Simulation summary

optB88-vdW//rev-vdW-DF2 predicts that the reaction Ru(dmpd)2* → Ru(dmpd)* + dmpd* on Ru(10-15) precovered with 5.9 NH per nm² (1.69 nm² cell, dmpd: 2,4-dimethylpentadienyl) (remark: the same calculation in rev-vdW-DF2 missed its lab check on clean surfaces' barriers; the layer rearranges into a higher form than its reference, and a lower one may exist; the search may have missed a lower arrangement of the layer; DFT didn't follow the whole path; the clean surface's value is doubtful) has a transition-state energy relative to that on the clean surface, both referenced to the gas phase of 2.67 eV.
r²SCAN+rVV10//rev-vdW-DF2 predicts that the elementary step HCOOH* → CHOH* + O* on C6H6-covered Mo(321) with 1.2 preadsorbed C6H6 per nm² (surface cell area 1.67 nm²) (remark: the same calculation in rev-vdW-DF2 missed its lab check on clean surfaces' barriers; the clean surface's cell may differ in width) has a transition-state energy relative to that on the clean surface, both referenced to the gas phase of 0.03 eV.
optB88-vdW//rev-vdW-DF2 predicts that the reaction Ir(MeCp)(chd)* → Ir(cyclo[C(CH2)CHCHCHCH])(chd)* + H* on Ir(211) precovered with 5.5 H per nm² (1.82 nm² cell, chd: 1,3-cyclohexadiene) (remark: the same calculation in rev-vdW-DF2 missed its lab check on clean surfaces' barriers; it binds differently on the clean surface) has a transition-state energy relative to that on the clean surface, both referenced to the gas phase of 0.52 eV.